At the r2SCAN+D3(BJ) level, Hf<sub>5</sub>Se<sub>9</sub>Te (space group P3m1) shows an a of 3.763 angstrom, a c of 31.33 angstrom, a crystal density of 7.481 g/cc, an average distance from each atom to its closest neighbor of 2.676 angstrom, a minimum first-shell coordination distance d<sub>min</sub> of Hf of 2.640 angstrom and a largest Hf–ligand distance in the first coordination shell of 2.865 angstrom.

According to PET-OMat-S (machine-learned potential), TiS<sub>2</sub> (space group Pa-3) (remark: doubtful: it includes the strain energy of another functional's geometry) has a formation energy of -0.96 eV/atom. When TiS2 (hexagonal, P-3m1) is measured, the formation enthalpy is -407.1 kJ/mol (298 K).

According to DFT (r2SCAN), LaHg<sub>2</sub>Cd (space group Fm-3m) (on the lattice of LaHg2Tl) has a bulk modulus K of 46 GPa.

At the MGGAC level, HgInTeI (space group P3m1) (+0.8% biaxial strain in the (0001) plane) shows an electron band mass of 0.20 m_0.

At the MACE-MPA-0 (machine-learned potential) level, HgAl4P4Te (space group R3m) shows a volume per atom of 23.0 Å³/atom.

At the vdW-DF3-opt2 level, Mg4PtRh (space group Cmmm) shows a formation energy of -0.51 eV/atom.

According to DFT (r2SCAN), Au<sub>7</sub>AgCuSn<sub>3</sub> (space group Imm2) has a largest Cu–ligand distance in the first coordination shell of 2.984 angstrom.

At the DFT (PBEsol) level, ZrNb<sub>3</sub>Os (space group R3m) shows a formation energy of -0.17 eV/atom.

According to DFT (r2SCAN), Bi<sub>3</sub>MnFeSb<sub>3</sub>O<sub>14</sub> (space group R-3m) (remark: not the ground state) has a crystal density of 7.733 g/cc, an average distance from each atom to its closest neighbor of 2.034 angstrom, an a of 7.463 angstrom, a c of 17.73 angstrom and an average nearest-neighbor distance at the 8-coordinate Bi site of 2.513 angstrom.

According to rev-vdW-DF2, V<sub>3</sub>S<sub>2</sub>Te<sub>4</sub> (space group P3m1) (on the lattice of Nb3S2Te4) has a theoretical bandgap of 0.00 eV.

According to PET-OMat-S (machine-learned potential), RuNi<sub>3</sub>Si<sub>2</sub> (space group P-6m2) has a volume per atom of 11.7 Å³/atom.

According to DFT (PBEsol), InGa<sub>3</sub>Al<sub>2</sub>N<sub>6</sub> (space group R3) (-3% biaxial strain in the (11-20) plane) has an electron band mass of 0.21 m_0.

According to MS-PBEl, Ga<sub>4</sub>Al<sub>4</sub>AsPSb<sub>6</sub> (space group Cm) (at 3 GPa) has a DOS within ~0.4 eV of E<sub>F</sub> of 0.043 states/eV per atom.

At the DFT (PBEsol) level, Co<sub>2</sub>Pd<sub>2</sub>Fe (space group I4mm) shows a volume per atom of 12.4 Å³/atom.

According to SCAN, RuAuP (space group F-43m) has a DOS within ~0.2 eV of E<sub>F</sub> of 0.534 states/eV per atom and a mean magnitude of the group velocity on the Fermi surface of 4.582 10⁵ m/s.

According to hybrid DFT (HSE06), Cu<sub>2</sub>HgSiO<sub>4</sub> (space group Pmn2<sub>1</sub>) (-2.25% uniaxial strain along [010]) has a theoretical bandgap of 0.25 eV.